DFT results

bcc Mo Σ9 (114)[11̄0] symmetrical tilt grain boundary containing Al, solute coverage 1.19 atoms/nm² by DFT (PBEsol) (remark: the same calculation in r2SCAN missed its lab check) => most negative segregation energy among the sites, from the most stable site in bulk Mo (negative = attractive) -0.37 eV